First-principles data

According to r²SCAN-D4//ωB97X-D3(BJ), the gas-phase dissociative electron attachment e⁻ + SeCl(SH) → SeCl + SH⁻ (remark: not checked against measurements) has a thermodynamic threshold energy at 0 K of 0.20 eV.
According to optB88-vdW//rev-vdW-DF2, the reaction CH3C(C)CC(CH)CH2* → CH2C(C)CC(CH)CH2* + H* on Ru(10-15) (remark: not checked against measurements) has a ΔE_rxn (species adsorbed separately) of -0.41 eV.
According to harmonic transition-state theory on rev-vdW-DF2, the reaction Pt(MeCp)(CH3)3* → Pt(cyclo[C(CH2)CHCHCHCH])(CH3)3* + H* on Si-terminated PtSi(011) (axes b < a < c) (remark: this method missed its lab check on barriers; a pose with a barely broken bond is lower) has a log10 kb (s⁻¹ per site, unit coverages) at 300 °C of -0.6.
According to DFT (r2SCAN), an O atom (neighbours Ga at 1.86 Å (which has 4 O), Ga at 1.86 Å (3 O), Ga at 1.95 Å (5 O); 2.84 Å from the defect) at an O vacancy (charge +1; the missing O was bonded to 3 Ga; nearest metals Ga at 1.9 Å, Ga at 2.0 Å, Ga at 2.5 Å, In at 3.2 Å and Ga at 3.3 Å) in amorphous In-Ga oxide (In:Ga = 1:2) (remark: a learned potential made the glass; it may ionize in a larger cell; this form is never the stable one in HSE06) has a local s spin magnetization inside the PAW sphere of 0.007 electrons and a p component of the local spin magnetization in the PAW sphere of 0.034 electrons.
According to DFT (LDA), wurtzite GaN alloyed with Sc at 50% of cation sites, where Sc-containing and Sc-free basal cation planes alternate (no external stress, supercell composition Ga24Sc24N48) (remark: not checked against measurements) has a static dielectric constant perpendicular to c at fixed strain of 11.98 and an ε∥(0) for E ∥ c at fixed strain of 14.05.
At the RPBE-D3//r²SCAN+rVV10 level, dried amorphous SiO2 with strained, exposed Si sites, 1.4 free OH/nm² and adsorbed SiH2I2 (coverage 0.69 per nm², reacted: split into SiHI2 (on O) and H (on Si), 1 Si-H bond opened) (remark: the same calculation in r2SCAN+rVV10 missed its lab check; one small patch, and a learned potential made the glass; the surface is metastable, as it has a lower form; other products may be lower) shows an adsorption energy with surface reaction, referenced to the gas-phase molecule (exothermic negative) of -2.67 eV.
According to DFT (r2SCAN), an O atom (bonded to 3 In and 1 Ga; 2.89 Å from the defect) at interstitial H (charge +1; as a hydroxyl; nearest metals Zn at 2.5 Å, In at 2.6 Å, Ga at 2.6 Å, Zn at 2.6 Å and Zn at 2.8 Å) in low-density amorphous structure of InGaZnO4 at 4.75 grams per cubic centimetre (remark: not checked against measurements; a learned potential made the glass; includes a lasting rearrangement of the glass; without the cell's charged background, about 0.2 eV higher per unit of positive charge; with the core hole its sign may differ) has an initial-state O 1s core-level shift (CLS) from the mean O binding energy in the defect-free film of 0.41 eV and a defect-induced initial-state shift in the O 1s binding energy of the same atom of -0.17 eV.
At the r²SCAN with HSE06 band edges level, Fe on Mg's site in rutile MgF2 in P42/mnm (remark: less sure for a partly filled d or f shell; the host's gap may be too narrow; this method missed its lab check) shows a donor level (0/+1) above Ev of 4.43 eV, a donor level (0/+1) below Ec of 5.04 eV, an acceptor level (-1/0) above Ev of 8.90 eV and an acceptor level (-1/0) below Ec of 0.57 eV.